Computed values

According to r²SCAN+rVV10//rev-vdW-DF2, dissociation of adsorbed SiH₄ into adsorbed SiH₃ and adsorbed H on Ni-terminated δ-Ni₂Si(100), axes ordered b < a < c, at a CO precoverage of 5.7 nm⁻² (1.05 nm² surface supercell) (remark: the same calculation in rev-vdW-DF2 missed its lab check on clean surfaces' barriers; the layer rearranges into a higher form than its reference, and a lower one may exist; it may split as it lands; no saddle was found on the path) has an energy of the proposed path's top above the adsorbed reactant of 0.05 eV.
According to rev-vdW-DF2, the reaction Ni(CH3CH(CH2)NC(CH3)NCH(CH3)CH3)(iPr-amd)* → Ni(iPr-amd)* + CH3CH(CH2)NC(CH3)NCH(CH3)CH3* on Ni/Si-terminated NiSi(010) (axes b < a < c) (iPr-amd: N,N'-diisopropylacetamidinate) (remark: this method missed its lab check; the surface itself rearranges; no saddle, as the path falls straight to the products) has an energy of the proposed path's top above the adsorbed reactant of 0.05 eV.
At the r²SCAN+rVV10//rev-vdW-DF2 level, the reaction TiCpCl3* → Ti(cyclo[CCHCHCHCH])Cl3* + H* on Si-terminated C54-TiSi2(111) precovered with 13.9 H per nm² (1.36 nm² surface supercell) (remark: the same calculation in rev-vdW-DF2 missed its lab check on clean surfaces' barriers; the surface itself rearranges; the layer rearranges into a higher form than its reference, and a lower one may exist; may include a further rebuilding of the surface; no saddle was found on the path) shows an energy of the proposed path's top above the adsorbed reactant of 1.52 eV, an energy of the proposed path's top relative to the gas-phase reactant of 0.92 eV and an energy of the proposed path's top less that on the clean surface, both relative to the gas of 0.49 eV.
At the r²SCAN+rVV10//rev-vdW-DF2 level, the reaction MoCp2Cl2* → MoCpCl2* + (Cp)* on Mo(110) precovered with 5.7 CH3 per nm² (1.75 nm² cell) (remark: the same calculation in rev-vdW-DF2 missed its lab check on clean surfaces' barriers; an adsorbed state may be short-lived; no saddle, and the path may rise further) shows an energy of the proposed path's top above the adsorbed reactant of 0.56 eV.